Q: What does rev-vdW-DF2 give for an ordered monolayer of the sulfonic acid C4H10O3S (R-SO3H → RSO3* + H*, R = butyl, H* on a surface anion) on bare rutile SnO2(110) (3.11 molecules per nm², 2 per cell) (remark: this kind of calculation missed its lab check; sensitive to the slab's thickness)?
A: The monolayer thickness (from the uncoated surface's top atom to the molecules', not counting H) is 4.5 Å.

Q: What does rev-vdW-DF2 give for an ordered monolayer of the alcohol C4H10O (R-OH → RO* + H*, R = butyl, H* on a surface anion) on bare AlN(10-10) (3.24 molecules per nm², 1 per cell) (remark: this kind of calculation missed its lab check)?
A: The monolayer thickness (from the uncoated surface's top atom to the molecules', not counting H) is 3.6 Å.